oxidation of the Si–C bond in Si(OH)$_{3}$-CH$_{3}$ (a cluster model of a low-k organosilicate dielectric) by aqueous H$_{2}$O$_{2}$, stepwise oxidative pathway, 1 M etchant, 3 added explicit waters
functional: DLPNO-CCSD(T)/CBS//B3LYP-D4 plus ωB97M-V/SMD solvation
remark: this method missed its lab check; the change with temperature is unreliable
log10 of the Eyring rate constant per bond (s⁻¹) at 80 °C and 1 M etchant: -14.0

aqueous cleavage of the Si-N bond of Si(NH2)2-NH in the ring Si(NH2)2NH(SiH2NH)2 (a cluster model of silicon nitride) by water, +3 explicit H2O, pure H2O, associative
functional: r²SCAN-D4/SMD//B3LYP-D4
remark: this method missed its lab check; the change with temperature is unreliable; ωB97M-V's Si-N barriers are far below those from measured etch rates
log10 of the pseudo-first-order Eyring rate constant per bond in s⁻¹ at 80 °C in pure water: 1.5
log10 of the pseudo-first-order Eyring rate constant per bond in s⁻¹ at 160 °C in pure water: 2.0

the aqueous oxidation of the Si-Si bond of Si(OH)3-SiH3 (a cluster model of silicon) by H2O2 with HF, 3 further explicit waters, etchant at 1 mol/L, its parts already together, multistep oxidation
functional: LC-ωPBE-D3(BJ)/SMD//B3LYP-D4
remark: this method missed its lab check; the change with temperature is unreliable
log₁₀(k$_{TST}$/s⁻¹) per bond (80 °C, [preassociated etchant] = 1 M): -6.3

hydrolytic cleavage of the silicon–carbon bond of the low-k organosilicate model compound Si(OSiH$_{3}$)$_{3}$-CH$_{3}$ by H$_{3}$O⁺ in aqueous acid, 3 additional explicit water molecules, 1 M etchant, direct pathway without adduct formation
functional: LC-ωPBE-D3(BJ)/SMD//B3LYP-D4
remark: this method missed its lab check; the change with temperature is unreliable; probably too high, as the hydronium must stay beside the bond
log10 of the Eyring rate constant per bond (s⁻¹) at 80 °C and 1 M etchant: -18.5
log10 of the Eyring rate constant per bond (s⁻¹) at 160 °C and 1 M etchant: -14.4

aqueous cleavage of the Si-C bond of Si(OH)3-CH2OH (a cluster model of a low-k film, as made or after a plasma) by acid hydrolysis with H3O⁺, with 3 extra water molecules treated explicitly, 1 mol L⁻¹ etchant, via a dissociative pathway
functional: LC-ωPBE-D3(BJ)/SMD//B3LYP-D4
remark: this method missed its lab check; the change with temperature is unreliable; probably too high, as the hydronium must stay beside the bond
log10 of the Eyring rate constant per bond (s⁻¹) at 80 °C and 1 M etchant: -16.9
log10 of the Eyring rate constant per bond (s⁻¹) at 160 °C and 1 M etchant: -13.3

the aqueous cleavage of the Si-Si bond of Si(SiH3)2(OH)-SiH3 (a cluster model of silicon) by water, 3 further explicit waters, in pure water, associative path
functional: PBE0-D3(BJ)/SMD//B3LYP-D4
remark: this method missed its lab check; the change with temperature is unreliable
log10 of the pseudo-first-order Eyring rate constant per bond in s⁻¹ at 80 °C in pure water: -3.9
log10 of the pseudo-first-order Eyring rate constant per bond in s⁻¹ at 160 °C in pure water: -2.3

the aqueous oxidation of the Si-Ge bond of Si(SiH3)2(OH)-GeH3 (a cluster model of SiGe) by peracetic acid, 3 further explicit waters, etchant at 1 mol/L, multistep oxidation
functional: ωB97M-V/C-PCM//B3LYP-D4
remark: this method missed its lab check; the change with temperature is unreliable; ωB97M-V's barriers for Ge and SiGe are far above those from measured etch rates
log10 of the Eyring rate constant per bond (s⁻¹) at 80 °C and 1 M etchant: -2.9

wet-etch step in which H$_{3}$PO$_{4}$ in water breaks the Ge-O bond of the GeO$_{2}$ cluster model Ge(OH)F$_{2}$-OGe(OH)$_{3}$, microsolvated by 3 extra waters, 1 mol/L etchant, associative route
functional: r²SCAN-D4/SMD//B3LYP-D4
remark: this method missed its lab check; the change with temperature is unreliable
log10 of the Eyring rate constant per bond (s⁻¹) at 80 °C and 1 M etchant: 7.8
log10 of the Eyring rate constant per bond (s⁻¹) at 160 °C and 1 M etchant: 8.6

HF-induced Si–O bond rupture in aqueous solution for the borosilicate glass model Si(OH)$_{3}$-OB(OH)$_{2}$, microsolvated by 3 extra waters, 1 mol/L etchant, associative route
functional: ωB97M-V/C-PCM//B3LYP-D4
remark: this method missed its lab check; the change with temperature is unreliable
log10 of the Eyring rate constant per bond (s⁻¹) at 80 °C and 1 M etchant: 1.3

silicon nitride wet-etch step in which aqueous HF with H$_{3}$PO$_{4}$ breaks the Si-N bond of the model cluster Si(NH$_{2}$)$_{2}$(OH)-NHSiH$_{3}$, 3 extra explicit H2O, [preassociated etchant] = 1 M, associative mechanism
functional: ωB97M-V/C-PCM//B3LYP-D4
remark: this method missed its lab check; the change with temperature is unreliable; the vibrations don't confirm a saddle; probably overstates the barrier, as another protonated group would leave first; ωB97M-V's Si-N barriers are far below those from measured etch rates
log₁₀(k$_{TST}$/s⁻¹) per bond (80 °C, [preassociated etchant] = 1 M): 0.8
log₁₀(k$_{TST}$/s⁻¹) per bond (160 °C, [preassociated etchant] = 1 M): 3.0

aqueous cleavage of the Si-O bond of Si(OH)2-O in the ring Si(OH)2O(SiH2O)4 (a cluster model of SiO2) by H3PO4, microsolvated by 3 extra waters, 1 mol/L etchant, associative route
functional: r²SCAN-D4/SMD//B3LYP-D4
remark: this method missed its lab check; the change with temperature is unreliable
log10 of the Eyring rate constant per bond (s⁻¹) at 80 °C and 1 M etchant: 2.0
log10 of the Eyring rate constant per bond (s⁻¹) at 160 °C and 1 M etchant: 2.0

H$_{3}$PO$_{4}$-mediated Si–N bond cleavage in the Si(NHSiH$_{3}$)(OH)$_{2}$-NHSiH$_{3}$ cluster model of SiN_x in water, microsolvated by 3 extra waters, 1 mol/L etchant, associative route
functional: PBE0-D3(BJ)/SMD//B3LYP-D4
remark: this method missed its lab check; the change with temperature is unreliable; ωB97M-V's Si-N barriers are far below those from measured etch rates
log10 of the Eyring rate constant per bond (s⁻¹) at 80 °C and 1 M etchant: 4.9
log10 of the Eyring rate constant per bond (s⁻¹) at 160 °C and 1 M etchant: 4.2

aqueous cleavage of the Ge-H bond of GeH(GeH3)2-H (a cluster model of germanium) by OH⁻ with N(CH3)4⁺, explicit solvation by 3 extra waters, 1 molar etchant in preassociated form, direct channel, not via an adduct
functional: r²SCAN-D4/SMD//B3LYP-D4
remark: this method missed its lab check; the change with temperature is unreliable; rough, as its top isn't a saddle; ωB97M-V's barriers for Ge and SiGe are far above those from measured etch rates
log₁₀(k$_{TST}$/s⁻¹) per bond (80 °C, [preassociated etchant] = 1 M): -5.7

the aqueous cleavage of the Si-O bond of SiF3-OSiH3 (a cluster model of SiO2) by two HF, 3 further explicit waters, etchant at 1 mol/L, its parts already together, associative path
functional: PBE0-D3(BJ)/SMD//B3LYP-D4
remark: this method missed its lab check; the change with temperature is unreliable
log₁₀(k$_{TST}$/s⁻¹) per bond (80 °C, [preassociated etchant] = 1 M): 5.3

wet-etch step in which aqueous F⁻ with NH$_{4}$⁺ cleaves the Si-Si bond of Si(SiH$_{3}$)(OH)$_{2}$-SiH$_{3}$ (cluster model of Si), 3 extra explicit H2O, [preassociated etchant] = 1 M, associative mechanism
functional: PBE0-D3(BJ)/SMD//B3LYP-D4
remark: this method missed its lab check; the change with temperature is unreliable
log₁₀(k$_{TST}$/s⁻¹) per bond (80 °C, [preassociated etchant] = 1 M): 4.4

Si-Si bond cleavage in SiF$_{3}$-SiH$_{3}$ (a cluster model of silicon) by F⁻ in aqueous solution, microsolvated by 3 extra waters, 1 mol/L etchant, associative route
functional: DLPNO-CCSD(T)/CBS//B3LYP-D4 plus ωB97M-V/SMD solvation
remark: this method missed its lab check; the change with temperature is unreliable
log10 of the Eyring rate constant per bond (s⁻¹) at 80 °C and 1 M etchant: 0.6

H$_{3}$PO$_{4}$-mediated Si–N bond cleavage in the Si(NH$_{2}$)$_{2}$F-NHSiH$_{3}$ cluster model of SiN_x in water, microsolvated by 2 extra waters, 1 mol/L etchant, associative route
functional: ωB97M-V/C-PCM//B3LYP-D4
remark: this method missed its lab check; the change with temperature is unreliable; probably overstates the barrier, as another protonated group would leave first; ωB97M-V's Si-N barriers are far below those from measured etch rates
log10 of the Eyring rate constant per bond (s⁻¹) at 80 °C and 1 M etchant: 9.3
log10 of the Eyring rate constant per bond (s⁻¹) at 160 °C and 1 M etchant: 8.8

aqueous cleavage of the Ge-Si bond of GeH2-Si on an edge of a ten-atom cage cut from silicon and capped with H, as on a (100) face, with Si elsewhere (a cluster model of SiGe) by HF, 3 additional explicit water molecules, 1 M etchant, direct pathway without adduct formation
functional: r²SCAN-D4/SMD//B3LYP-D4
remark: this method missed its lab check; the change with temperature is unreliable; ωB97M-V's barriers for Ge and SiGe are far above those from measured etch rates
log10 of the Eyring rate constant per bond (s⁻¹) at 80 °C and 1 M etchant: -13.4

Si–O bond-breaking reaction of water with Si(OSiH$_{3}$)$_{2}$F-OSiH$_{3}$ (a cluster mimicking SiO$_{2}$) promoted by F⁻(aq), microsolvated by 3 extra waters, 1 mol/L etchant, associative route
functional: PBE0-D3(BJ)/SMD//B3LYP-D4
remark: this method missed its lab check; the change with temperature is unreliable
log10 of the Eyring rate constant per bond (s⁻¹) at 80 °C and 1 M etchant: 3.2

wet-etch step in which H$_{2}$SO$_{4}$ in water breaks the Si-O bond of the SiO$_{2}$ cluster model SiF$_{3}$-OSi(OH)$_{3}$, 3 extra explicit H2O, [preassociated etchant] = 1 M, associative mechanism
functional: LC-ωPBE-D3(BJ)/SMD//B3LYP-D4
remark: this method missed its lab check; the change with temperature is unreliable
log₁₀(k$_{TST}$/s⁻¹) per bond (80 °C, [preassociated etchant] = 1 M): 2.1
log₁₀(k$_{TST}$/s⁻¹) per bond (160 °C, [preassociated etchant] = 1 M): 2.0

F⁻-induced Si–C bond rupture in Si(OH)$_{3}$-CH$_{2}$SiH$_{3}$ (a molecular model of SiC or SiCO) in aqueous media, microsolvated by 2 extra waters, 1 mol/L etchant, associative route
functional: ωB97M-V/C-PCM//B3LYP-D4
remark: this method missed its lab check; the change with temperature is unreliable
log10 of the Eyring rate constant per bond (s⁻¹) at 80 °C and 1 M etchant: -5.0

hydrolytic cleavage of the silicon–germanium bond of the SiGe model compound SiH$_{2}$(GeH$_{3}$)-GeH$_{3}$ by H$_{3}$O⁺ in aqueous acid, 3 additional explicit water molecules, 1 M etchant, direct pathway without adduct formation
functional: LC-ωPBE-D3(BJ)/SMD//B3LYP-D4
remark: this method missed its lab check; the change with temperature is unreliable; probably too high, as the hydronium must stay beside the bond; ωB97M-V's barriers for Ge and SiGe are far above those from measured etch rates
log10 of the Eyring rate constant per bond (s⁻¹) at 80 °C and 1 M etchant: -15.0
log10 of the Eyring rate constant per bond (s⁻¹) at 160 °C and 1 M etchant: -11.7

oxidation of the Ge-Ge bond in the SiGe cluster model GeH(SiH$_{3}$)$_{2}$-GeH$_{3}$ by aqueous H$_{2}$O$_{2}$, +3 explicit H2O, 1 M etchant, 1-step oxidation
functional: ωB97M-V/C-PCM//B3LYP-D4
remark: this method missed its lab check; the change with temperature is unreliable; B3LYP-D4 and ωB97M-V disagree, so the saddle may be misplaced; probably too high, as this functional overestimates saddles with a long O-O bond; ωB97M-V's barriers for Ge and SiGe are far above those from measured etch rates
log10 of the Eyring rate constant per bond (s⁻¹) at 80 °C and 1 M etchant: -15.5

aqueous cleavage of the Ge-Ge bond of GeH3-GeH3 (a cluster model of germanium) by HF, 3 additional explicit water molecules, 1 M etchant, direct pathway without adduct formation
functional: LC-ωPBE-D3(BJ)/SMD//B3LYP-D4
remark: this method missed its lab check; the change with temperature is unreliable; ωB97M-V's barriers for Ge and SiGe are far above those from measured etch rates
log10 of the Eyring rate constant per bond (s⁻¹) at 80 °C and 1 M etchant: -13.1